First-principles data

low-cristobalite SiO₂(101) with 4.9 single silanol groups per square nanometre, reaction O-H* + VO(OiPr)3 → O-VO(OiPr)2* + iPrOH (first ligand exchange), surface cell area 1.63 nm² by r²SCAN+rVV10 => TS distance between the H and O atoms that become bonded 1.10 angstrom, TS distance between the V and O atoms that become bonded 2.28 angstrom, d(O–H) at the TS (bond cleaved) 1.33 angstrom, d(V–O) at the TS (bond cleaved) 1.94 angstrom, lower bound on the imaginary vibrational wavenumber of the transition state 395 cm-1
amorphous Al2O3 with 7.2 OH per nm², reaction C2H5S* → C2H4 + S* + H* at a full inhibitor layer of ethanethiol (bound by EtSH + OH* → C2H5S* + H2O; 4.5 per nm²), 1.11 nm² cell by r²SCAN+rVV10 (remark: one patch of a glass that a learned potential made; the slab has a lower form) => H–O separation at the saddle point for the bond that forms 1.29 angstrom, d_TS(S–C) of the bond cleaved in the reaction 2.69 angstrom, d_TS(C–H) of the bond cleaved in the reaction 1.37 angstrom, lower bound on the magnitude of the imaginary vibrational frequency at the transition state 1014 cm-1